First-principles data

Formula; Symmetry; Case; Functional; Remark; Result; experiment
Ir₃PtSn₄(010) slab; Pmna, orthorhombic; -; the study of adsorption in BEEF-vdW (on RPBE's structures); -; BEEF-vdW error estimate for E_ads(H) 0.09 eV; -
Li4Mg2SiTe2; P-3m1; neutral Te vacancy; r²SCAN; -; net moment change per monovacancy (ΔM_vac) 0.00 Bohr magnetons; -
A-La₂O₃; -; point defect N_O; the study of a defect (r2SCAN, against HSE06's band edges); -; defect formation energy for a midgap Fermi level, minimized over the allowed atomic chemical potentials 1.01 eV; -
In₂(CN₂)₃; P321, trigonal; -; the study of doping limits (r2SCAN+rVV10, against HSE06's band edges); -; "p-type doping limit relative to the valence band maximum 1.56 eV; n-type pinning energy below the CBM -0.58 eV"; -
NaSr₄Ni₆Cd; P-3m1, trigonal; -; r2SCAN+rVV10; the magnetic order is undecided; magnetization M 0.17 Bohr magnetons per atom; -
CaThGe₃O₉; R-3, rhombohedral; -; r²SCAN; -; clamped-ion permittivity ε_∞ computed with the r2SCAN functional 3.78; -
Sc₂Hf₃B₂C₄(131) slab; Cmcm, orthorhombic; -; r²SCAN; -; surface energy σ 1.89 J/m²; -
V₄RuAu₂; I4/mmm, tetragonal; -; r²SCAN; -; bulk elastic modulus 185 GPa; -
Ir; -; -; r²SCAN; -; "G 240 GPa; tensile modulus 594 GPa"; shear modulus 214 GPa, Young's modulus 530 GPa (fcc, 298 K, annealed)
Al₇As₅Se₃; Pmc2₁, orthorhombic; -; r2SCAN+rVV10; -; atomic volume 23.6 Å³/atom; -
LiSr₂TaN₃F; Pbca, orthorhombic; -; r²SCAN; -; "crystal density 5.87 g/cm3; E_hull (compound itself excluded from the hull) -15 meV per atom; atomisation energy per atom 5.38 eV/atom"; -
BeZnAl₂As₂Te₂; P-42₁m, tetragonal; point defect Zn_Al; a hydrogen-like model (on r2SCAN's band mass); a hydrogen-like estimate; "acceptor charge transition level referenced to the VBM 0.09 eV; deepest defect energy level (above the VBM or below the CBM, whichever is closer) 0.09 eV"; -
BaLaScIrSiO₃(001) slab; P4/nmm, tetragonal; -; r²SCAN; -; work function 1.71 eV; -
delafossite AgAlO₂; R-3m, rhombohedral; -; an optimally tuned hybrid (PBE-based); -; "optimally tuned α_SR 31.4 %; spread of the WF selected for tuning 1.00 Å²"; -
Ba₂Ru₂Cu₄P₅(001) slab; P4/mmm, tetragonal; -; r²SCAN; -; surface energy σ 0.73 J/m²; -
ZrRuB; Pmma, orthorhombic; -; GGA-PBEsol; -; bulk elastic modulus 239 GPa; -
B19 MoPt(011) slab; -; -; r²SCAN; -; surface energy σ 2.61 J/m²; -
ordered BeTe₀.₂₅Se₀.₇₅; P3m1, trigonal; point defect Hᵢ; r2SCAN+rVV10, against HSE06's band edges; -; defect formation energy of interstitial hydrogen in the +1 charge state for E_F at the top of the valence band 2.49 eV; -
TaWB₂; C2/m, monoclinic; -; GGA-PBEsol; -; "crystal density 15.06 g/cm3; E_hull (compound itself excluded from the hull) 8 meV per atom; DOS(E_F) 0.37 per eV per atom"; -
AuAs; P42/mmc; -; r²SCAN; -; "G 14 GPa; tensile modulus 41 GPa"; -
Cu₄ScO₅; I4/m, tetragonal; -; r2SCAN+rVV10; -; formation enthalpy -1.37 eV/atom; -
Cs₃Y₁₅Sn₄Se₁₄; P-1, triclinic; -; r²SCAN; -; calculated VBM–CBM gap 0.00 eV; -
GaHfSe₃; P-3m1, trigonal; -; r²SCAN; -; clamped-ion permittivity ε_∞ computed with the r2SCAN functional 8.53; -
K₂Th₃As₃S₂; I4/mmm, tetragonal; face: (0 0 1); r2SCAN+rVV10; -; "mean surface energy of the equilibrium morphology 0.42 J/m²; fractional area of the dominant set of symmetry-equivalent faces on the Wulff polyhedron 58 %; flatness of the Wulff construction 2.8; elongation ratio of the Wulff shape 1; sphericity of the Wulff shape 0.72; E_form (5 nm NP) -1.468 eV/atom"; -